Computed values

[r2SCAN] Ga8Sn3O16 in P-3m1: B_0 = 42 GPa
[r²SCAN+D4] V2Mo3Te10 in C2/m: B_0 = 32 GPa
[r²SCAN+rVV10] SrGdCuSe3 in Pnma: B_0 = 53 GPa
[r2SCAN] HfPt11B3 in P-6m2: B_0 = 243 GPa